DFT results

Within RPBE ΔSCF on r2SCAN+rVV10 geometries, a surface Rh atom (bonded to 9 Rh, and to B of the adsorbate; 0.1 Å below the adsorbate-free surface's top heavy atom) beside intact adsorbed BCl3 on adsorbate-free Rh (111) facet (coverage 1.01 per nm²) (remark: its lab check passed, but had no case like this; at best metastable, as a reacted form is lower) is found to have a core-level Rh 3d5/2 binding energy (from the Fermi level, calibrated to one measured line) of 307.03 eV and a core-level Rh 3d5/2 binding-energy shift (relative to the substrate's own line) of -0.19 eV.